{"compound": "trigonal ordered Ga0.125Al0.875Sb", "space_group": "P3m1", "method": "HSE", "computed widest gap near the Fermi level [eV]": 1.222, "computed gap between filled and empty levels [eV]": 1.222}
{"compound": "orthorhombic Hg3SSe2", "space_group": "Cmc21", "method": "r2SCAN+D3(BJ)-ATM", "computed gap between filled and empty levels [eV]": 0.000}
{"compound": "Ba2MgB2O6", "space_group": "R-3m", "system": "Zn substituting for B, 1 in 8", "method": "r²SCAN", "net spin moment of the cell [μB]": 1, "largest spin moment on one atom [μB]": 0.201}
{"compound": "tetragonal MgLaRu2Ge2", "space_group": "P4mm", "system": "silver-for-ruthenium substitution, 1 in every 8 substituted", "method": "PET-OMat-S (machine-learned potential)", "substitution energy [eV]": 1.2}
{"compound": "ScInN2", "space_group": "Pmc21", "system": "neutral Sc interstitial, 32-atom cell, from the pure elements", "method": "TM", "remark": "doubtful: it includes the strain energy of another functional's geometry", "formation energy [eV]": 1.4}
{"compound": "tetragonal Fr2HgF2Cl2", "space_group": "I4/mmm", "method": "HSE", "lattice constant a [Å]": 5.045, "lattice constant c [Å]": 16.40, "density [g/cm³]": 6.012, "mean distance to the nearest neighbour [Å]": 2.692, "shortest distance between two atoms [Å]": 2.455}
{"compound": "YPdBi2", "space_group": "P4/nmm", "system": "(100) surface, 9.2 Å film", "method": "BLYP", "remark": "doubtful: it includes the strain energy of another functional's geometry", "surface energy [J/m²]": 0.3}
{"compound": "eta2-AlCu", "system": "nickel-for-copper substitution (site 2 of 3), 1 in every 15 substituted", "method": "LDA", "density of states within about 0.4 eV of the Fermi level [states/eV per atom]": 0.207}
{"compound": "monoclinic ordered In0.6Al0.4As", "space_group": "C2/m", "method": "r²SCAN", "lattice constant a [Å]": 13.02, "lattice constant b [Å]": 3.879, "lattice constant c [Å]": 9.651}
{"compound": "Pb2ZrNbO6", "space_group": "R3m", "system": "In substituting for Pb (site 1 of 2), 1 in 8", "method": "HSE", "density of states within about 0.4 eV of the Fermi level [states/eV per atom]": 0.256}
{"compound": "hexagonal IrAl3", "space_group": "P63/mmc", "system": "gallium-for-iridium substitution, Ga doping level: 25%", "method": "r²SCAN", "density of states within about 0.4 eV of the Fermi level [states/eV per atom]": 0.268}
{"compound": "hexagonal Hf4AuC2P", "space_group": "P-6m2", "method": "PET-OMAD-S (machine-learned potential)", "shear modulus (Hill average) [GPa]": 80.72, "Young's modulus (Hill average) [GPa]": 209.1, "elastic constant C11 [GPa]": 268.9, "elastic constant C12 [GPa]": 106.3, "elastic constant C13 [GPa]": 122.0, "elastic constant C33 [GPa]": 298.5}
{"compound": "trigonal SnPtS4", "space_group": "P-3m1", "system": "neutral tin self-interstitial, 36-atom host supercell", "method": "r2SCANh", "remark": "doubtful", "net spin moment of the cell [μB]": 0.499, "largest spin moment on one atom [μB]": 0.024}
{"compound": "Hf6FeTe2", "space_group": "P31m", "system": "Cl substituting for Te, 1 in 6", "method": "r²SCAN", "lattice constant a [Å]": 7.698, "lattice constant c [Å]": 3.500, "mean distance from the doped site to its 9 nearest neighbours [Å]": 2.932, "change in volume per atom [%]": -1.344}
{"compound": "hexagonal Y2PdAs2", "space_group": "P63mc", "system": "(10-10)-oriented surface, d_slab = 3.7 Å", "method": "GGA-PBEsol", "surface energy [J/m²]": 1.5}
{"compound": "tetragonal Sr2Pd4Sn3As", "space_group": "P-4m2", "system": "nickel-for-palladium substitution (site 3 of 3), 1 in every 16 substituted", "method": "r²SCAN", "lattice constant a [Å]": 4.645, "lattice constant c [Å]": 10.41, "mean distance from the doped site to its 5 nearest neighbours [Å]": 2.514, "change in volume per atom [%]": -0.863}